Computed values

With VASP (PBEsol, Makov-Payne), we obtain for the complex of 3-fold coordinated F with an adjacent Mg atom in HfO₂ at a chemical potential offset Δμ(O) = −3 eV (remark: Fermi level 2 eV below the conduction edge) a formation energy of 0.155 eV.